DFT results

low-density a-InGaZnO$_{4}$ model with ρ = 5.53 g·cm⁻³, O atom (bonded to 1 In, 1 Ga and 1 Zn; to 1 In, 1 Ga and 2 Zn without the defect; 1.81 Å from the defect) at interstitial H (charge -1; as a hydroxyl; nearest metals Zn at 2.3 Å, In at 2.6 Å, Zn at 2.9 Å, In at 2.9 Å and Ga at 2.9 Å) by HSE06 on r2SCAN geometries (remark: such values missed their lab check; a learned potential made the glass; metals trap two of the electrons, and in HSE06 such forms are almost never as stable as charge +1) → C_Q(¹⁷O) -4.01 MHz